First-principles data

MoF$_3$ adsorbed on the Mo (321) facet | optB88-vdW//rev-vdW-DF2 (remark: the same calculation in rev-vdW-DF2 missed its lab check on binding energies; some starts fell apart, so it may be short-lived) | Gibbs adsorption energy within the harmonic approximation at 200 °C and 10 Pa: -3.70 eV | Gibbs adsorption energy within the harmonic approximation at 300 °C and 10 Pa: -3.42 eV | Gibbs adsorption energy within the harmonic approximation at 400 °C and 10 Pa: -3.14 eV